r²SCAN ΔSCF on r²SCAN+rVV10 geometries gives a surface Al atom (bonded to 3 O, and to I of the adsorbate; 0.5 Å above the adsorbate-free surface's top heavy atom) beside reacted HI (split into I (on Al) and H (on O)) on clean α-Al2O3(0001) (areal coverage of 0.73 per square nanometer) (remark: its lab check passed, but had no case like this; its calibration, in a metal, may not carry over; other products may be lower) a BE(Al 2p3/2) relative to E_vac of the surface prior to adsorption (single-line experimental calibration) of 78.61 eV.